Calculated properties

We ran r2SCAN molecular dynamics on the recoil ejection of H3O from the surface of surface of amorphous HfO₂, initially bare, with 10.0 HBr per nm² added (kick to the intact H₃O along the outward normal, no covalent anchoring, O sitting 1.36 Å lower than the highest atom, cell area 1.19 nm², 0 K) (remark: not checked against measurements; a learned potential made the glass) and found that its estimated kinetic energy of outward center-of-mass motion of escaped H₃O for a recoil of 6.074 eV is 0.09 eV, its estimated kinetic energy of outward center-of-mass motion of escaped H₃O for a recoil of 6.408 eV is 0.42 eV and its estimated kinetic energy of outward center-of-mass motion of escaped H₃O for a recoil of 7.945 eV is 1.96 eV.